{"compound": "SiO2", "space_group": "P3121", "system": "α-quartz structure, in uniaxial strain normal to (11-20), lateral lattice held", "method": "r²SCAN", "separation of the silicon–oxygen neighbours most extended by the load at 0% applied tensile strain [angstrom]": 1.617, "separation of the silicon–oxygen neighbours most extended by the load at 1.2% applied tensile strain [angstrom]": 1.617, "separation of the silicon–oxygen neighbours most extended by the load at 3% applied tensile strain [angstrom]": 1.619, "separation of the silicon–oxygen neighbours most extended by the load at 6% applied tensile strain [angstrom]": 1.624, "separation of the silicon–oxygen neighbours most extended by the load at 9% applied tensile strain [angstrom]": 1.633, "separation of the silicon–oxygen neighbours most extended by the load at 12% applied tensile strain [angstrom]": 1.648}